First-principles data

With DFT-r2SCAN, we obtain for the (010) surface of BiInO3 (P-1) a surface formation energy of 0.54 J m⁻².